Calculated properties

We ran DFT (r2SCAN) on the (11-1) surface of PbBiVO5 (C2/m) and found that its valence band maximum below the vacuum level is 5.26 eV.